Simulation summary

| Formula | Space group | Case | measured | Theory | Result |
|---|---|---|---|---|---|
| Ag1 Cu1 F6 | P312 | - | - | HSE06 | lowest optical phonon at the zone centre (negative if imaginary) 144.3 cm⁻¹ |
| Cd1 Ni1 Si2 Y1 | I-4m2 | on the lattice of YNiZnSi2 | - | PBEsol | lowest optical phonon at the zone centre (negative if imaginary) 123.2 cm⁻¹ |
| rock-salt hafnium(IV) carbide | - | +1% biaxial strain in the (111) plane | - | PET-OMAD-S (machine-learned potential) | lowest optical phonon at the zone centre (negative if imaginary) 378.6 cm⁻¹ |
| w-boron nitride | - | - | BN (cubic, F-43m): thermal conductivity = 760 W/(m K) (300 K); BN (hexagonal (α-BN), P63/mmc): thermal conductivity = 2.9 W/(m K) (along c); BN (hexagonal): thermal conductivity = 3.9 W/(cm K) (polycrystal, in the basal plane, 298 K, compression-annealed pyrolytic, 2.18 g/cm3, 2 deg mosaic spread, steady-state heat flow) | r2SCAN+rVV10 | lowest optical phonon at the zone centre (negative if imaginary) 486.0 cm⁻¹; mean lattice thermal conductivity at 300 K 666.2 W/(m K); lattice thermal conductivity across the c axis at 300 K 681.9 W/(m K); lattice thermal conductivity along the c axis at 300 K 634.9 W/(m K); mean lattice thermal conductivity at 300 K with a single isotope of each element 1306 W/(m K) |
| V2Fe | P-3m1 | at 2.5 GPa | - | PBEsol | lowest optical phonon at the zone centre (negative if imaginary) 244.3 cm⁻¹ |
| CdSnGeZnS4 | Pm | - | - | PBEsol | lowest optical phonon at the zone centre (negative if imaginary) 48.59 cm⁻¹ |
| Co1 Pt2 | Immm | on the lattice of RhPt2 | - | HSE06 | lowest optical phonon at the zone centre (negative if imaginary) 93.02 cm⁻¹ |
| InAl4N3As2 | I-4m2 | - | - | PBEsol | lowest optical phonon at the zone centre (negative if imaginary) 31.18 cm⁻¹ |
| CsLi5Bi2 | P3m1 | - | - | r2SCAN | lowest optical phonon at the zone centre (negative if imaginary) 22.96 cm⁻¹ |
| F6 H1 Sn1 Tl1 | P1 | - | - | PBEsol | lowest optical phonon at the zone centre (negative if imaginary) 37.25 cm⁻¹; mean electronic relative permittivity 2.357; long-wavelength refractive index (mean over directions) 1.535 |
| Mo1 Ni3 | Pmmm | - | - | MACE-MPA-0 (machine-learned potential) | lowest optical phonon at the zone centre (negative if imaginary) 73.77 cm⁻¹ |
| Cl4 In1 K2 Rb1 | P2/m | -0.75% biaxial strain in the (001) plane | - | r2SCAN | lowest optical phonon at the zone centre (negative if imaginary) 25.88 cm⁻¹; mean electronic relative permittivity 2.741; long-wavelength refractive index (mean over directions) 1.656 |
| InTe | Fm-3m | +1.5% shear strain between [001] and [110] | - | PBEsol | lowest optical phonon at the zone centre (negative if imaginary) 86.43 cm⁻¹ |
| Al1 Mn1 Si1 | I4/mmm | - | - | PBEsol | lowest optical phonon at the zone centre (negative if imaginary) 126.0 cm⁻¹ |
| Hf1 Se2 Te2 Ti1 | P3m1 | on the lattice of HfZrSe2Te2 | - | r2SCAN+rVV10 | lowest optical phonon at the zone centre (negative if imaginary) 18.81 cm⁻¹ |
| LiZnPO4 (lithium zinc orthophosphate) | I-4 | - | - | PET-OMAD-S+D3(BJ) (machine-learned potential) | lowest optical phonon at the zone centre (negative if imaginary) 158.9 cm⁻¹; mean lattice thermal conductivity at 300 K 7.899 W/(m K); lattice thermal conductivity across the c axis at 300 K 6.993 W/(m K); lattice thermal conductivity along the c axis at 300 K 9.710 W/(m K); mean lattice thermal conductivity at 300 K with a single isotope of each element 8.063 W/(m K) |
| Mo1 Ru1 Ta1 V1 | P4mm | +1.5% biaxial strain in the (100) plane, other dimensions held | - | PET-MAD-S 1.6 (machine-learned potential) | lowest optical phonon at the zone centre (negative if imaginary) 119.1 cm⁻¹ |
| MgHfZn | I4mm | - | - | HSE06 | lowest optical phonon at the zone centre (negative if imaginary) 139.6 cm⁻¹ |
| Pt2 S2 Te4 Zr1 | P3m1 | +1.5% biaxial strain in the (0001) plane | - | rVV10 | lowest optical phonon at the zone centre (negative if imaginary) 24.84 cm⁻¹ |
| Hf2 S10 Sn3 | P-3m1 | +1.8% shear strain between [11-20] and [0001] | - | r2SCAN+D3(BJ) | lowest optical phonon at the zone centre (negative if imaginary) 12.27 cm⁻¹ |
| FrAlS2 | C2/c | - | - | PET-MAD-S 1.6+D3(BJ) (machine-learned potential) | lowest optical phonon at the zone centre (negative if imaginary) 29.97 cm⁻¹ |
| FrAg3S2 | P-3m1 | - | - | r2SCAN | lowest optical phonon at the zone centre (negative if imaginary) 41.04 cm⁻¹; mean electronic relative permittivity 4.304; long-wavelength refractive index (mean over directions) 2.075; birefringence (extraordinary less ordinary index) -0.313 |
| Al4 Ir5 Mo2 Ru1 | I4/mmm | +1.6% uniaxial strain along [100], other dimensions held | - | PET-MAD-S 1.6 (machine-learned potential) | lowest optical phonon at the zone centre (negative if imaginary) -113.3 cm⁻¹ |
| Ni1 Si1 Ta1 | F-43m | - | - | r2SCAN | lowest optical phonon at the zone centre (negative if imaginary) 237.5 cm⁻¹ |
| Co4 Cu3 Ge2 | P-3m1 | - | - | MACE-MPA-0 (machine-learned potential) | lowest optical phonon at the zone centre (negative if imaginary) 86.73 cm⁻¹ |
| Al2 Ga2 In1 N5 | R3m | - | - | PET-OMat-S (machine-learned potential) | lowest optical phonon at the zone centre (negative if imaginary) 72.12 cm⁻¹; mean lattice thermal conductivity at 300 K 70.18 W/(m K); lattice thermal conductivity across the c axis at 300 K 89.72 W/(m K); mean lattice thermal conductivity at 300 K with a single isotope of each element 75.18 W/(m K) |
| Be1 Te3 Zn2 | P3m1 | - | - | PBEsol | lowest optical phonon at the zone centre (negative if imaginary) 37.76 cm⁻¹ |
| Ni1 Pt1 Ti1 Zn1 | I-4m2 | -2.25% uniaxial strain along [100] | - | HSE06 | lowest optical phonon at the zone centre (negative if imaginary) 141.5 cm⁻¹ |
| RbH (rubidium hydride) | P6_3/mmc | - | - | PBEsol | lowest optical phonon at the zone centre (negative if imaginary) 55.03 cm⁻¹; mean electronic relative permittivity 2.983; long-wavelength refractive index (mean over directions) 1.727; birefringence (extraordinary less ordinary index) 0.030 |
| Ba2 I1 O6 Tl1 | R-3 | - | - | MACE-MPA-0 (machine-learned potential) | lowest optical phonon at the zone centre (negative if imaginary) 57.45 cm⁻¹ |
| Cd1 Se1 Sn1 Te1 | P6_3mc | on the lattice of SnZnSeTe | - | r2SCAN+rVV10 | lowest optical phonon at the zone centre (negative if imaginary) 19.93 cm⁻¹ |
| Sn2 Te6 Ti1 | P-3m1 | - | - | r2SCAN+D3(BJ) | lowest optical phonon at the zone centre (negative if imaginary) 16.94 cm⁻¹ |